DFT results

[r2SCAN] MoN (Pnma, no. 62), P interstitial (P_{i}), most stable site, P takes a site of N and pushes that atom out, P next to 6 Mo and 7 N, host N displaced off the lattice sites: shortest P-Mo interatomic distance = 2.33 Å, shortest P-N interatomic distance = 2.73 Å, P–vacancy distance (vacancy on the nearest ideal N site) = 0.03 Å
[DD-RSH-CAM] InAl7N8 (Cm), Pd on In's site, an ordered alloy (remark: less sure for a partly filled d or f shell): (-/2-) double acceptor level above the valence band = 4.04 eV, (-/2-) double acceptor level below the conduction band = 1.18 eV
[RPBE on r²SCAN geometries] clean Mo(110) surface, one impact of a neutral 75 eV Ar atom, incident along the normal, aimed at a point 0.1 Å from the highest Mo atom, on a line that passes 0.10 Å from Mo at the top and 1.47 Å from Mo 2.1 Å below the top, slab at 0 K, at the moment of the greatest force on the projectile (remark: not checked against measurements; one trajectory, not a mean): potential energy relative to the slab at rest and the projectile at infinity = 54.78 eV
[PBEsol on HSE06 geometries] AlN, Ge-vacancy pair (Ge_{Al}–V_{N}), charge -3, spin 1/2, about Cs symmetry, nucleus: N with 3 Al at 1.79 to 1.81 Å, 2.72 Å from the atom with the most spin, mean of 2 alike: ¹⁴N isotropic hyperfine coupling constant = 19.6 MHz, ¹⁴N dipolar HFCC A_dip (A∥ = A_iso + 2A_dip) = 4.71 MHz, e²Qq/h (¹⁴N) = 0.23 MHz, net unpaired spin inside the atomic Voronoi polyhedron = 0.101 electrons
[PBE0-D3(BJ) on r²SCAN+rVV10 geometries] glassy Na2Si2O5, one H2O molecule, at one cell's lowest site, centred 1.42 Å from the nearest atom of the undisturbed glass, closest contact H to O 1.56 Å (remark: not checked against measurements; a learned potential made the glass; bonds of the glass change; for the intact gas, which may also react with the glass): ΔE_sol (free gas → dissolved state, negative if exothermic) = -1.33 eV
[B3LYP-D4/C-PCM] the aqueous cleavage of the Si-O bond of SiF3-OSn(OH)3 (a cluster model of a silicate of Sn) by HF, 3 further explicit waters, etchant at 1 mol/L, associative path (remark: this method missed its lab check; the metal has fewer neighbors than in many solids, so may react far more easily than its film; the metal may hold too few waters; forms with a further bridge, which can be much lower, were left out): rise in G at 25 °C evaluated between the same two points as the ωB97M-V barrier = 27.8 kJ/mol
[r²SCAN+rVV10//rev-vdW-DF2] the reaction cyclo[CH2CH2CH2CH2CH2]* → cyclo[CH2CH2CH2CH2CH]* + H* on Si-terminated Mo5Si3(110) (remark: not checked against measurements): reaction energy for separately adsorbed reactants and products = -0.29 eV
[r²SCAN molecular dynamics] Si(100)-(2×1), with one F on each dimer atom, one impact of a neutral 25 eV Xe atom, incident along the normal, aimed at a point 0.1 Å from the highest Si atom, on a line that passes 0.59 Å from F 1.5 Å above the top and 0.10 Å from Si at the top, slab at 0 K, depths below the host's highest atom, negative above it (remark: one trajectory, not a mean): slab kinetic energy at 60.7 fs = 9.02 eV, slab kinetic energy at 76.7 fs = 9.07 eV, slab kinetic energy at 131.9 fs = 7.21 eV, slab kinetic energy at 257.3 fs = 6.19 eV, slab kinetic energy at 374.3 fs = 4.10 eV, slab kinetic energy at 440.3 fs = 5.07 eV
[HSE06] ordinary bond between two Si atoms near the boundary between SiO2 and Si0.5Ge0.5(001) epitaxially strained to Si, 1.6 Å into the Si0.5Ge0.5 from interface 1, total charge 0, reaction: Si-Si + NH3 → Si-NH2 + H-Si (remark: one path at one site in one model; the bonds that change differ from those named; an end point may not be fully relaxed; the start differs between HSE06 and r2SCAN; not checked against measurements): energy of the reaction-path starting point relative to the neutral site and NH3 at infinite separation = 0.38 eV
[PBEsol] hydroxylated (0001) face of La2O3 in the hexagonal phase with an areal density of 10.0 OH per nm², band of the O-H stretch of weakly hydrogen-bonded OH bonded to Hf and two La (one mode per cell) at the reacting site after the step O-HfCl3* + H2O → O-HfCl2(OH)* + HCl (earlier: HfCl4 binds at O-H and loses Cl as HCl), 1.2 nm² cell (remark: not checked against measurements; one of several forms of this termination; the product may have lower forms): absolute IR intensity A per cell (E-field perpendicular to the surface) = 16 km/mol
[HSE06//r²SCAN+rVV10] initially bare rutile SnO2(110), after replacing 3.1 O per nm² by 2 Br each, 1.29 nm² cell (remark: sensitive to the slab's thickness): E_v of the slab's upper half relative to E_vac = -7.54 eV, E_LUMO − E_vac for the upper half of the slab = -5.40 eV
[PBEsol on HSE06 geometries] beta-Ga2O3 (C2/m, no. 12), Mg-Mg pair (Mg_{Ga}–Mg_{Ga}), charge 0, spin 1, on the Ga site with 4 O at a mean 1.84 Å and the Ga site with 6 O at a mean 2.00 Å, about C1 symmetry, nucleus: O with 3 Ga at 1.87 to 2.02 Å, 3.96 Å from the atom with the most spin: ¹⁷O isotropic hyperfine coupling constant = -17.8 MHz, anisotropic part b of the ¹⁷O hyperfine interaction (A∥ = a_iso + 2b) = -21.4 MHz, ¹⁷O quadrupolar coupling constant C_Q = 0.76 MHz, net unpaired spin inside the atomic Voronoi polyhedron = 0.269 electrons